Simulation summary

| crystal | case | method | remark | intrinsic-atomic-orbital (IAO) charge of Ga (ground state) [e] |
|---|---|---|---|---|
| Si3N4 on the polar faces of Al0.25Ga0.75N | Ga atom (bonded to 3 N at 1.91 Å; 2.1 Å from the defect's centre; 5.8 Å into the Al0.25Ga0.75N from the interface at the metal face (0001) of Al0.25Ga0.75N) at an N vacancy (charge +2; spin moment 1 μB; 5.8 Å into the Al0.25Ga0.75N from the interface at the N face (000-1) of Al0.25Ga0.75N) in a stack | HSE06 hybrid DFT | one small model of the interface | 0.74 |
| amorphous HfO2 on amorphous InGa3Zn2O8 | Ga atom (bonded to 5 O at 1.84 to 2.08 Å; 2.5 Å from the defect's centre; 5.7 Å into the amorphous InGa3Zn2O8 from the other interface) at an O vacancy with added 2 H (charge +4; 6.2 Å into the amorphous InGa3Zn2O8 from the interface) in a stack | HSE06 hybrid DFT | one small model of the interface; includes a wider rearrangement of the stack; atoms move off their sites; the passivant doesn't stay bonded at the defect | 1.08 |